Compound  System  Functional  Remark  Result
pristine W(110)  C atom (in CH3; bonded to 3 H, and to 3 W of the surface) of reacted AlMe2(OiPr) (split into C4H10AlO (on W) and CH3 (on W)), coverage 0.88 per nm²  RPBE ΔSCF on r2SCAN+rVV10 geometries  its lab check passed, but had no case like this; other products may be lower  core-level C 1s binding energy (from the Fermi level, calibrated to one measured line) 284.46 eV
monoclinic (P21/c) ZrO2 with Mg on 3.12% of the cation sites and compensating vacancies on 1.56% of the O sites  clamped to the polar phase's (001) plane at +3% biaxial strain, in its own lowest orientation, one quasi-random Zr31MgO63 cell  PBEsol  not checked against measurements  shortest edge of the pseudocubic cell 5.105 Å; middle edge of the pseudocubic cell 5.200 Å; longest edge of the pseudocubic cell 5.405 Å
amorphous hydrogenated carbon (a-C:H) containing 36 at.% hydrogen (C<sub>96</sub>H<sub>54</sub> model)  reaction C=C + H2O → C(OH)-CH of one molecule with one C=C bond, at one 1.34 Å bond picked as typical, with the attacked C bonded to 1 H and 2 C, and the double bond's other C to 1 H and 2 C at angles of 119° and 121° to the bond  PBE0-D3(BJ) on r2SCAN+rVV10 geometries  the glass is a bond-switching model  calculated gap of the cell at Γ (before the molecule comes) 4.30 eV; calculated gap of the cell at Γ (with the molecule beside it, before it reacts) 4.38 eV; calculated gap of the cell at Γ (at the transition state) 3.67 eV; calculated gap of the cell at Γ (in the product) 4.25 eV
the gas-phase dissociation PtH2⁺ → PtH + H⁺  -  ωB97M-V//ωB97X-D3(BJ)  not checked against measurements; unsure, as CCSD(T) disagrees; includes a large, rough spin-orbit shift  dissociation energy at 0 K 7.25 eV
aqueous B–O bond breaking by the HF<sub>2</sub>⁻ ion in borosilicate glass modeled as the cluster [B(OH)F<sub>2</sub>-OSiH<sub>3</sub>]⁻  3 further explicit waters, etchant at 1 mol/L, dissociative path  DLPNO-CCSD(T)/CBS//B3LYP-D4 plus ωB97M-V/SMD solvation  this method missed its lab check; the change with temperature is unreliable; continuum solvation is poor at so high a charge; rough, as its top isn't a saddle  log10 of the Eyring rate per bond in s⁻¹ (80 °C, 1 mol/L of etchant) -1.7
amorphous InGaZnO<sub>4</sub> surface with an OH density of 6.9 nm⁻²  reaction O-BCl2* + H2O → O-BCl(OH)* + HCl (co-reactant's ligand exchange; following O-H* + BCl3 → O-BCl2* + HCl; the grafted B is bonded to one O and one OH of the surface), 1.16 nm² cell  rev-vdW-DF2//r2SCAN+rVV10  r2SCAN+rVV10 missed its lab check on barriers; one patch of a glass that a learned potential made; the barrier may be largely the molecule's release from another site; the saddle covers only part of the step; the saddle may be that of another motion  activation barrier (from the adsorbed state) 0.54 eV; transition-state energy (relative to the separated reactants) -0.38 eV; overall barrier (largest rise from any state to a later one, desorption included) 0.90 eV
amorphous Al<sub>2</sub>O<sub>3</sub> surface with an OH density of 7.2 nm⁻²  bis(ethylcyclopentadienyl)ruthenium adsorbed on a full inhibitor layer of ethanol (bound by EtOH + OH* → C2H5O* + H2O; 5.4 per nm²), less one molecule per cell,, 1.11 nm² cell, gas at 10 Pa  transition-state theory on optB88-vdW//r2SCAN+rVV10  not checked against measurements; one patch of a glass that a learned potential made; the slab has a lower form; with estimated vibrations  log10 of the equilibrium fractional coverage by the intact molecule, ignoring reactions (250 °C) -4.3
gas-phase abstraction Pt(MeCp)(CH3)3 + Cl → Pt(MeCp)(CH2)(CH3)2 + HCl  -  ωB97M-V on a saddle from the learned potential OrbMol-v2  not checked against measurements; DFT didn't confirm this saddle  transition-state electronic energy relative to the separated reactants (doublet path) -35.3 kJ/mol
gas-phase dissociative electron attachment e⁻ + MoO2Cl(OEt) → MoO2Cl + OEt⁻  -  CCSD(T)//ωB97X-D3(BJ)  not checked against measurements; some of this molecule's thresholds have a large triples correction  thermochemical threshold energy at 0 K 2.62 eV
the gas-phase reaction Rh(iPr-amd)(CO)2 + NH3 → Rh(NH2)(CO)2 + HiPr-amd  iPr-amd: N,N'-diisopropylacetamidinato  transition-state theory on ωB97M-V//PBE0-D3(BJ)  not checked against measurements; the saddle lies below the separated products; the barrier from the reactants' complex may be much higher  log10 of the rate per molecule in s⁻¹ under 100 Pa of the co-reactant (200 °C) -6.4; log10 of the rate per molecule in s⁻¹ under 100 Pa of the co-reactant (300 °C) -3.6; log10 of the rate per molecule in s⁻¹ under 100 Pa of the co-reactant (400 °C) -1.6
amorphous In-Ga-Zn oxide (In:Ga:Zn = 2:1:1)  O atom (bonded to 2 In and 1 Zn; 3.96 Å from the defect) at interstitial H (charge +1; as a hydroxyl; nearest metals Zn at 2.4 Å, Ga at 2.5 Å, In at 2.7 Å, Zn at 2.8 Å and Ga at 3.1 Å)  LAK on r2SCAN geometries  such values missed their lab check; a learned potential made the glass; the sign means little, as η is near 1  quadrupole coupling C_Q of ¹⁷O -2.55 MHz
NiAs-type CuSn  -  RPBE + Boltzmann transport  the same calculation in r2SCAN missed its lab check  electron mean free path at 295 K, as ρλ over the phonon-limited resistivity (along a) 13.7 nm; electron mean free path at 295 K, as ρλ over the phonon-limited resistivity (along c) 12.0 nm; current-weighted electron mean free path at 295 K (along a) 14.0 nm; current-weighted electron mean free path at 295 K (along c) 13.2 nm
polar orthorhombic (Pca21) HfO2 with N on 3.12% of the anion sites and compensating vacancies on 1.56% of the O sites  (001) film at +2% biaxial strain, Hf32O61N2 cell  LDA  not checked against measurements  lattice constant a 5.282 Å; lattice constant b 5.079 Å; lattice constant c 4.953 Å
gas-phase electron–NbF<sub>4</sub>Cl collision process yielding the NbF<sub>4</sub>⁺ fragment ion, a neutral Cl atom and 2 free electrons  -  ωB97M-V//ωB97X-D3(BJ)  not checked against measurements  thermochemical threshold energy at 0 K 11.78 eV
bare Cu(111)  O atom (bonded to H and C, and to Cu of the surface) of intact adsorbed BuOH, coverage 1.14 per nm²  PBEsol ΔSCF on r2SCAN+rVV10 geometries  its lab check passed, but had no case like this  core-level O 1s binding energy (from the Fermi level, calibrated to one measured line) 532.83 eV
amorphous SiO<sub>2</sub> surface with an OH density of 4.1 nm⁻²  tricarbonyl(trimethylenemethane)ruthenium adsorbed on a full inhibitor layer of HCOOH (bound by HCOOH + OH* → CHO2* + H2O; 4.1 per nm²), 1.45 nm² cell  optB88-vdW//r2SCAN+rVV10  not checked against measurements; one patch of a glass that a learned potential made; the slab has a lower form  molecular adsorption energy (negative if bound) -0.69 eV
3C-SiC:P (F-43m, [P] = 1.8×10²¹ cm⁻³, 3.7% of Si sites)  periodic array of neutral dopants, at the undoped r2SCAN lattice, no spin-orbit coupling  HSE06 on r2SCAN geometries  this method missed its lab check  optical effective mass (undoped host with as many electrons in rigid bands) 0.371 m_e; unscreened plasma energy (undoped host with as many electrons in rigid bands) 2.58 eV
Mo(110), with half a layer of O in threefold hollows (2×1)  surface Mo atom (bonded to 2 O and 10 Mo, and to N of the adsorbate; 1.0 Å below the adsorbate-free surface's top heavy atom) beside intact adsorbed pyridine, coverage 0.89 per nm²  r2SCAN+rVV10  -  shortest bond length Mo-O 2.05 Å; longest bond length Mo-O 2.08 Å; shortest bond length Mo-Mo 2.58 Å; longest bond length Mo-Mo 3.25 Å; bond length Mo-N (to the adsorbate) 2.34 Å
H-terminated Ge(100)-(2×1), one H per surface dimer atom  reaction Ge-H* + SiH3Cl → Ge-Cl* + SiH4, 1.28 nm² cell, gas at 10 Pa  transition-state theory on rev-vdW-DF2//r2SCAN+rVV10  this method missed its lab check on sticking probabilities; a lower path may exist  Arrhenius activation energy of the reaction from the adsorbed state (250 °C) 1.40 eV; log10 of the rate constant of the reaction from the adsorbed state in s⁻¹ (250 °C) -0.7; log10 of the reverse rate constant in s⁻¹ (250 °C) -0.5; log10 of the reaction probability per collision (250 °C) -14.5
organosilicate glass (SiCOH) with CH2 as a quarter of its bridges  -  HSE06 on r2SCAN+rVV10 cells  the glass is a bond-switching model  calculated gap with tail states 6.34 eV
the aqueous cleavage of the Si-O bond of Si(OH)3-OAl(OH)2(H2O) (a cluster model of a silicate of Al) by HF2⁻  3 further explicit waters, etchant at 1 mol/L, associative path  r2SCAN-D4/SMD//B3LYP-D4  this method missed its lab check; the change with temperature is unreliable; the metal has fewer neighbors than in many solids, so may react far more easily than its film; the metal may hold too few waters; forms with a further bridge, which can be much lower, were left out  log10 of the Eyring rate per bond in s⁻¹ (80 °C, 1 mol/L of etchant) 4.8
vacuum-separated Hf<sub>0.5</sub>Zr<sub>0.5</sub>O<sub>2</sub> (001) slab containing 8 cation planes and constructed from the non-centrosymmetric orthorhombic structure (space group Pca2_1)  polar axis c, Hf and Zr in alternate planes, with 2 H2O taken up on each face per 26 Å² cell, faces named by its polarization as cut  r2SCAN+rVV10  not checked against measurements; the film left that phase as it relaxed, and what it became depends on the search  mean cation Bader charge in cation layer 7 (counted from the polarization's positive face) 2.67 e; mean cation Bader charge in cation layer 8 (counted from the polarization's positive face) 2.69 e
the aqueous cleavage of the Si-O bond of Si(CH3)3-OSi(OH)3 (a cluster model of a silylated oxide or low-k film) by water (helped by HF)  3 further explicit waters, etchant at 1 mol/L, direct path with no adduct  r2SCAN-D4/SMD//B3LYP-D4  this method missed its lab check  Gibbs energy of the reactant complex relative to the separated reactants (25 °C) 11.8 kJ/mol; Gibbs energy of the transition state relative to the separated reactants (Si-O forms, Si-O breaks and H transfer, 25 °C) 103.3 kJ/mol; Gibbs energy of the product complex relative to the separated reactants (25 °C) 27.4 kJ/mol
bare Ru(0001) surface  reaction [C6H6N]* + HfCp2Cl2 → Cl* + [C6H6N]Hf(C5H5)2Cl* (HfCp2Cl2 = dichlorobis(cyclopentadienyl)hafnium) at a full inhibitor layer of aniline (bound by aniline → C6H6N* + ½ H2; 1.9 per nm²), 1.57 nm² cell  r2SCAN+rVV10  not checked against measurements  transition-state energy (relative to the separated reactants) -0.75 eV; activation barrier (from the adsorbed state) 0.30 eV; reaction energy (from the separated reactants to the adsorbed products) -1.37 eV